Hf2ZrNbS8 (#164) (under biaxial strain of -2% in the (0001) plane) was studied in PBE+D3(BJ), where its lattice strain perpendicular to the (0001) planes equals 0.634 %.
Y3LuO6 (#146) (under biaxial strain of +2.4% in the (0001) plane) was studied in GGA-PBE, where its lattice strain perpendicular to the (0001) planes equals -2.206 %.
Within GGA-PBE, 4H-ZnS (P63mc) (-0.8% biaxial strain in the (0001) plane) is found to have a lattice strain perpendicular to the (0001) planes of 0.475 %.
Within GGA-PBEsol, Li3LaBi2 (#164) (under biaxial strain of -1% in the (0001) plane) is found to have a lattice strain perpendicular to the (0001) planes of 0.544 %.